First-principles data

Zn₂SnGeO₆ (R3), biaxially strained by +0.8% in the (101̄0) plane
functional: GGA-PBEsol
remark: doubtful
hole effective mass (harmonic mean over directions): 2.553 m_0

1T-HfS₂ (P3̄m1)
functional: DFT-LDA
hole effective mass (harmonic mean over directions): 0.623 m_0

SnZnO₂ (P4mm), at a pressure of 1 GPa
functional: PBE+D3(BJ)
remark: doubtful
hole effective mass (harmonic mean over directions): 0.714 m_0

h-BN (P63/mmc), +3% uniaxial strain along [0001], other dimensions held
functional: r2SCAN+rVV10
remark: doubtful
hole effective mass (harmonic mean over directions): 1.070 m_0

Al₃B₃N₅P (P3m1)
functional: PBE+D3(BJ)
hole effective mass (harmonic mean over directions): 0.509 m_0
C11: 333.1 GPa
C12: 238.3 GPa
C13: -15.42 GPa
C33: 18.56 GPa

elpasolite Cs₂NaYCl₆, at a pressure of 1 GPa
functional: revPBE
remark: doubtful
hole effective mass (harmonic mean over directions): 1.756 m_0

Sn₂PtS₅Se (P3m1), uniaxial [0001] strain of -0.5%
functional: PBE+D3(BJ)
remark: doubtful
hole effective mass (harmonic mean over directions): 1.188 m_0

CdZn₂Te₃ (P3m1)
functional: PBEsol+D3
hole effective mass (harmonic mean over directions): 0.157 m_0

La2Cl3Br3 (Pm)
functional: GGA-PBE
remark: doubtful
hole effective mass (harmonic mean over directions): 1.078 m_0

Ge3Si3N8 (Pm), at 6 GPa
functional: GGA-PBEsol
hole effective mass (harmonic mean over directions): 1.291 m_0

ordered HfSe₁.₅S₀.₅, 2D form
functional: GGA-PBEsol
hole effective mass (harmonic mean over directions): 0.173 m_0

SiGe (P21/m), +2.4% biaxial strain in the (001) plane
functional: GGA-PBE
remark: doubtful: the gap is so narrow that the bands may be inverted
hole effective mass (harmonic mean over directions): 0.107 m_0

GeSi5N8 (Pm), +1.5% biaxial strain in the (001) plane
functional: GLLB-SC
hole effective mass (harmonic mean over directions): 1.231 m_0

PbCd₄Se₅ (Imm2)
functional: WC
hole effective mass (harmonic mean over directions): 1.798 m_0

zinc-blende AlSb, biaxially strained by +2.4% in the (111) plane
functional: PBE+D3(BJ)
hole effective mass (harmonic mean over directions): 0.165 m_0
strain energy: 12.21 meV per atom
mean in-plane stress (negative in compression): 2.655 GPa
experimental value: unstrained AlSb (F-43m): hole mass 0.4 m_e

ordered In₀.₅Al₀.₅N (P3m1), uniaxial [11̄00] strain of +0.75%
functional: GLLB-SC
hole effective mass (harmonic mean over directions): 0.592 m_0

H₄SnN₂F₂ (C2/m)
functional: rev-vdW-DF2
remark: doubtful
hole effective mass (harmonic mean over directions): 1.027 m_0

CdHgZnTe₃ (Cm)
functional: r2SCAN+rVV10
hole effective mass (harmonic mean over directions): 0.133 m_0

TaSbO₅ (Pmc2₁)
functional: rSCAN
hole effective mass (harmonic mean over directions): 1.888 m_0

HfZr3O8 (P-42m)
functional: AM05
remark: doubtful
hole effective mass (harmonic mean over directions): 1.566 m_0

thortveitite-type Zn₂V₂O₇, fixed Zn₂As₂O₇ cell
functional: GGA-PBEsol
remark: doubtful
hole effective mass (harmonic mean over directions): 2.031 m_0

Pb₆MgZnSe₈ (P2/m)
functional: GGA-PBE
remark: doubtful: the gap is so narrow that the bands may be inverted
hole effective mass (harmonic mean over directions): 0.143 m_0

ScAlO₃ (R3̄c)
functional: r²SCAN
hole effective mass (harmonic mean over directions): 0.933 m_0

Na₂CsScF₆ (I4/m)
functional: r²SCAN
remark: doubtful
hole effective mass (harmonic mean over directions): 2.891 m_0